Calculated properties

compound, case, functional, remark, result
parallel bilayer of PtSe2 on ZrS2 in AbC CaB stacking, "stacking written from the bottom layer up, anion sites capitalized, lattice mismatch fully accommodated by strain", optB86b-vdW, not checked against measurements; sensitive to the choice of valence shells, interlayer sliding energy measured from the AbC AbC registry 91.08 meV per unit cell; spacing of the atomic planes bounding the van der Waals gap 3.566 Å
a parallel bilayer of ZrSe2 with its upper layer shifted 5/12 of the cell's long diagonal from AbC CaB stacking, "sites lettered from the bottom, anions in capitals, AbC AbC is at 1/3", r2SCAN+rVV10, not checked against measurements, interlayer sliding energy measured from the AbC AbC registry 13.22 meV per unit cell; spacing of the atomic planes bounding the van der Waals gap 3.154 Å
parallel bilayer of SnS2 midway between AbC AbC and AbC BcA stacking, "stacking notation starts at the bottom, capitals mark anions", HSE06-D3(BJ) on r2SCAN+rVV10 geometries, "not checked against measurements; sensitive to the layer spacing, which this method didn't relax", interlayer sliding energy measured from the AbC AbC registry 30.07 meV per unit cell